Simulation summary

Crystal	Symmetry	Case	Method	Remark	Result
GeBi2Te4	-	2D form	PBEsol	doubtful	conduction band minimum below the vacuum level 4.24 eV
CrTe2 (chromium ditelluride)	-	2D form	PBEsol	not the ground state	electronic density of states near the Fermi level (within about 0.2 eV) 0.581 states/eV per atom; spin polarisation near the Fermi level 66.43 %; largest single-site spin moment (m_max) 3.109 μ_B
rhombohedral molybdenum disulfide	-	at 2 GPa	HSE06@PBE	-	theoretical band gap 1.09 eV
ordered Sn0.5Ge0.5Se0.5Te0.5	P4mm, #99	under uniaxial strain of +3% in the [100] direction	PBE0	doubtful: the step to a band edge, which was taken from another method's bands, may not hold here	theoretical band gap 0.49 eV
V2AlO4	I41/amd, #141	-1.5% biaxial strain in (001), no Poisson relaxation	PBE	-	largest single-site spin moment (m_max) 1.594 μ_B; average of the two in-plane principal stresses (tension taken as positive) -7.610 GPa
NbV4Mo	F-43m, #216	-	PBEsol	-	theoretical band gap 0.00 eV
GeSi2	C2/m, #12	ε_biax = -3% in the (001) plane	PET-MAD-S 1.6 (machine-learned potential)	-	V/N 20.1 Å^3/atom
ordered Mg0.375Cd0.25Zn0.375Te	Cmm2, #35	-	GLLB-SC	-	mh* (harmonic average over directions) 0.329 m_e